DFT results

formula & symmetry & method & result \\
\hline
Pd9AuZn2 & P4/mmm & r²SCAN & lightness (L*) 84; a* (CIELAB colour) 1; CIELAB b* 3; chroma (C*ab) 3 \\
orthorhombic Zn₃AgSc₂ & Pmm2 & r²SCAN & electric field gradient (EFG) Vzz at silver nuclei 14.0 ×10²¹ V/m²; silver electric field gradient (EFG) asymmetry parameter 0.17 \\
tetragonal TiPbO₃ & P4mm & r²SCAN & avg. Bader charge (Pb) 1.43 e; avg. Bader charge (Ti) 2.28 e; avg. Bader charge (O) -1.24 e \\
cubic NbDyBa₂O₆ & Fm3̄m & r²SCAN & K0 151 GPa \\
orthorhombic Pt₆Pd₅V & Cmmm & r²SCAN & avg. Bader charge (V) 1.46 e; avg. Bader charge (Pd) 0.05 e; avg. Bader charge (Pt) -0.29 e \\
Mg30CoVO32 & P4/mmm & r²SCAN+U & CBM effective mass 12.00 m_e \\
tetragonal Cu₂Sr₄BaN₄ & P4/ncc & r²SCAN & enthalpy of formation -0.6 eV atom⁻¹ \\
monoclinic Mn₈O₁₃F₃ & Pm & r²SCAN+U & electron effective mass for density of states calculations 3.2 m_e; effective density of states at the conduction band edge at 300 K 1.5e+20 cm⁻³; separation between the lowest conduction band and the next one of the same spin 0.06 eV; valence-band hole effective mass 2.3 m_e; effective hole mass for density of states calculations 3.9 m_e; Nv at 300 K 2e+20 cm⁻³ \\